[r²SCAN on r²SCAN+rVV10 geometries] free-standing (101)-cut membrane of rutile-structured TiO₂ (P42/mnm) comprising 4 cationic layers, bare (remark: not checked against measurements; these methods wrongly put other TiO2 phases below rutile): relative energy with respect to the bulk rutile phase (P42/mnm) = 473.0 meV per cation